monoclinic CaPb2BiAuS5 in Cm
functional: HSE06
theoretical band gap: 1.67 eV

cubic RbRaYWO6 in F-43m, (210) face
functional: r2SCAN
surface energy: 1.18 J/m2

tetragonal HgIn2Te4 in P-42c
functional: r²SCAN+rVV10
shear modulus: 15 GPa
Young's modulus: 39 GPa

AcAuSn in F-43m
functional: r2SCAN
volume: 30.7 Å³/atom

triclinic Li2Cu8B19C22N19I10 in P1
functional: r²SCAN+rVV10
magnetic moment: 0.00 μB/atom

Cu2Ti3Nb2O12 in P-1, no spin
functional: HSE06
volume: 12.2 Å³/atom

K4Pd2PoSe2S in Cm
functional: vdW-DF-cx
magnetic moment: 0.00 μB/atom

tetragonal Lu5Y5Ni8Au2Sn2Bi6Sb2 in I-4, temperature: 300
functional: Boltzmann equation in PET-MAD, on a structure that the potential relaxed and DFT didn't
share of the heat-carrying phonons' scattering that is by four-phonon collisions at 300 K by the Boltzmann equation in a learned potential: 3.0 %
free path beyond which half of the heat is carried at 300 K by the Boltzmann equation in a learned potential: 62.3 nm
lattice thermal conductivity along a at 300 K by the Boltzmann equation in a learned potential: 1.73 W/(m K)
lattice thermal conductivity along b at 300 K by the Boltzmann equation in a learned potential: 1.73 W/(m K)
lattice thermal conductivity along c at 300 K by the Boltzmann equation in a learned potential: 1.95 W/(m K)

monoclinic LiCuCl4 in P2_1/c
functional: r²SCAN+U+rVV10
bulk modulus: 21 GPa

monoclinic LiAlSi7P2 in P2_1/m, temperature: 300
functional: Boltzmann equation in PET-MAD, on a structure that the potential relaxed and DFT didn't
share of the lattice thermal conductivity that is tunnelling between modes at 300 K by the Boltzmann equation in a learned potential: 14.54 %
share of the heat-carrying phonons' scattering that is by four-phonon collisions at 300 K by the Boltzmann equation in a learned potential: 36.0 %
free path beyond which half of the heat is carried at 300 K by the Boltzmann equation in a learned potential: 9.1 nm
lattice thermal conductivity along a at 300 K by the Boltzmann equation in a learned potential: 4.52 W/(m K)
lattice thermal conductivity along b at 300 K by the Boltzmann equation in a learned potential: 4.98 W/(m K)
lattice thermal conductivity along c at 300 K by the Boltzmann equation in a learned potential: 1.36 W/(m K)

orthorhombic MgCoIrS4 in Imma
functional: r2SCAN
shear modulus: 46 GPa
Young's modulus: 121 GPa

monoclinic ScAl3O6 in C2/m
functional: r2SCAN
magnetic moment: 0.00 μB/atom

Mn5Fe2H13 in R3m
functional: r2SCAN
magnetic moment: 0.00 μB/atom

cubic HfPtZn2 in Fm-3m, (110) face
functional: r2SCAN
remark: perhaps lowered by a distortion
surface energy: 1.38 J/m2

hexagonal MgSe (magnesium selenide) in P6_3/mmc
functional: TASK
theoretical excess of the least direct gap over the band gap in TASK: 0.67 eV

rhombohedral ordered In0.875Ga0.125Se in R3m
functional: HSE06 with spin-orbit coupling, on the junction's k-mesh
theoretical band gap of the junction's crystal, with spin-orbit coupling: 1.25 eV

rhombohedral Li2Sc2HfC2O2 in R-3m
functional: r2SCAN
formation energy: -1.83 eV/atom

trigonal Mg3WO2(OH)2S2 in P3m1
functional: r²SCAN+rVV10
magnetic moment: 0.00 μB/atom

cubic ordered Mg0.25Zn0.75 in Pm-3m
functional: r2SCAN
spin polarisation of the current, negative for the minority spin: 0.00 %
lowest plasma frequency of any direction: 9.84 eV
highest plasma frequency of any direction: 9.84 eV
resistivity times mean free path: 7.3 10⁻¹⁶ Ω m²
resistivity times mean free path, along the best axis: 7.3 10⁻¹⁶ Ω m²
resistivity times mean free path, along the worst axis: 7.3 10⁻¹⁶ Ω m²

K3Bi2ScS6 in P-3m1
functional: r²SCAN+rVV10
magnetic moment: 0.00 μB/atom

monoclinic Pt2GaSbS2 in P2_1, wavelength: 248
functional: HSE06 with independent particles
absorption coefficient at 248 nm on HSE06's bands: 115.14 per μm
electronic permittivity by independent particles on HSE06's bands: 14.90

cubic PtGeTe in P2_13, carriers: holes
functional: a model fitted to full electron-phonon transport (PBEsol, on bands fitted to HSE06's, with spin-orbit coupling)
remark: not converged
best power factor with holes, as a mean over directions, by a model fitted to full matrix elements: 87 μW/(cm K²)

rhombohedral HgSiF6 (mercuric fluorosilicate) in R-3
functional: r2SCAN
formation energy: -2.74 eV/atom

tetragonal Be6GeO8 in P-42m
functional: r2SCAN
density: 3.62 g/cm³
energy above competing phases: 64 meV/atom
cohesive energy: 5.98 eV/atom

rhombohedral LaBi3Ge3Se9S3 in R3c
functional: r2SCAN
volume: 29.7 Å³/atom

tetragonal ordered LiMg0.5Cd0.5P in P-4m2
functional: r2SCAN
density: 3.21 g/cm³
energy above competing phases: 1 meV/atom
cohesive energy: 2.85 eV/atom

monoclinic CsMoF4 in P2_1/c
functional: r2SCAN
volume: 18.6 Å³/atom

hexagonal Ba3CdTe5 in P6_3/m
functional: r²SCAN+rVV10 with independent particles and HSE06's gap, at long wavelengths
long-wave birefringence by independent particles: 0.090
long-wave refractive index by independent particles: 2.81

monoclinic In6Se7 in P2_1/m
functional: r²SCAN+rVV10
magnetic moment: 0.00 μB/atom

cubic Ta2VRh in Fm-3m
functional: revTPSS
formation energy: -0.25 eV/atom

ZnSn2TeO8 in C2/m
functional: r2SCAN
magnetic moment: 0.00 μB/atom

orthorhombic La2NiTe6 in Amm2
functional: r2SCAN
shear modulus: 25 GPa
Young's modulus: 65 GPa